low-density amorphous InGaZnO4 (5.53 g/cm³), 24 Ga atoms, defect-free quenched configuration #3 by HSE06 on r2SCAN geometries (remark: such values missed their lab check; a learned potential made the glass) => mean size of the quadrupole coupling C_Q of ⁷¹Ga (over all) 16.7 MHz, mean size of the quadrupole coupling C_Q of ⁷¹Ga (over the 19 bonded to 4 O) 17.1 MHz, mean size of the quadrupole coupling C_Q of ⁷¹Ga (over the 5 bonded to 5 O) 15.2 MHz